Calculations on GeVO4 (I41md) with HSE06, on the structure from r²SCAN+U, of the electrons alone, at long wavelengths yield a n (HSE06) of 2.354 and a HSE06 birefringence of 0.041.
Calculations on LuAsO4 (I41/amd) (gap: HSE06, wavelength: 355, thickness: 500) with r²SCAN with independent particles and HSE06's gap yield a polarization anisotropy of the absorption onset of 0.16 eV, an abs. coeff. (355 nm) of 0.00 per μm, a theoretical maximum solar cell efficiency for a film 500 nm thick of 0.0 %, an ε∞ (IPA) of 3.30 and an Abbe number (νd) of 58.6.
Calculations on NiSi3P4 (I-42m) with r²SCAN+rVV10 yield a shear elastic modulus of 70 GPa and an elastic modulus of 176 GPa.
Calculations on the (311) surface plane of InNbO3 (Fd-3m) with r²SCAN yield a surface energy γ of 0.78 J/m2.